Calculated properties

At the PBEsol level, orthorhombic TaNb (Cmmm) (+0.75% [010]/[001] shear strain) shows a lowest optical-branch frequency at the BZ center (negative for an imaginary mode) of 116.8 cm^-1.